- CdTe5 (P2/m): GGA-PBEsol formation energy per atom -0.07 eV atom⁻¹